DFT results

At the r2SCAN meta-GGA level, the (10-10) face of CdZnSeS [P3m1] (terminated by ZnS over CdSe, from the bulk band edges) shows an electron affinity (EA) of 4.5 eV.
According to HSE06 hybrid DFT, the (010) face of ordered Ca3Sb1.5P0.5 [P2_1/c] (terminated by Ca over Ca and CaSb, from the bulk band edges) has an electron affinity (EA) of 1.6 eV.
According to HSE06 hybrid DFT, the (010) face of NdP3O9 [C222_1] (terminated by 2 O over 2 P, from the bulk band edges) (remark: 4f levels left out) has an electron affinity (EA) of 3.9 eV.
According to HSE06 hybrid DFT, the (10-1) face of Y3In5S12 [P2_1/m] (terminated by a half layer of Y over InS, from the bulk band edges) has an electron affinity (EA) of 4.0 eV.
According to r2SCAN meta-GGA, the (311) surface of Ba2BiScO6 [Fm-3m] (ending in half a plane of Bi over BaO3, from the bulk band edges) has an electron affinity (EA) of 2.8 eV.
At the r2SCAN+rVV10 level, the (10-14) surface of Ca4MgTe5 [R-3m] (ending in Te (out of CaTe) over Ca (out of CaTe), Te (out of CaTe), Ca (out of CaTe) and MgTe, from the bulk band edges) shows an electron affinity (EA) of 3.7 eV.
According to r2SCAN meta-GGA, the (010) face of Rb2Be2Si2O7 [Pnn2] (terminated by Si over Be2O6, from the bulk band edges) has an electron affinity (EA) of 1.4 eV.
According to r2SCAN meta-GGA, the (001) face of Ba2Cu2ThS5 [C2/m] (terminated by Cu over BaS, from the bulk band edges) has an electron affinity (EA) of 2.9 eV.